Simulation summary

Calculations on Bi3 Ga4 Sb1 (P4̄3m, #215) with PET-MAD-S 1.6 (machine-learned potential) yield an enthalpy of mixing ΔH_mix from the F4̄3m end members GaSb and GaBi of 7.201 meV/atom.